* YLuO3 [P3m1, #156]: HSE06@PBE calculated Eg^dir 5.800 eV
* HfZr2TiO8 [Pm]: hybrid DFT (HSE06) calculated Eg^dir 4.595 eV